[PBE] NaLiCr2S4 in Imma: atomic volume = 17 Å³/atom
[PBE] Gd3KS5 in C2/m: net magnetization = 0.0 μ_B/atom